PBE+U run on monoclinic VBi4Al7O18 in P2, #3 finished: ΔHf = -2.78 eV per atom
PET-OMAD-S (machine-learned potential) run on Ge2Si3 in Imm2 finished: ΔHf = 0.01 eV per atom
PET-OMat-S (machine-learned potential) run on tetragonal NaZn2Ga2 in I4/mmm, #139 finished: ΔHf = -0.07 eV per atom
MACE-MPA-0 (machine-learned potential) run on HfTaO4 in I41/a finished: ΔHf = -3.14 eV per atom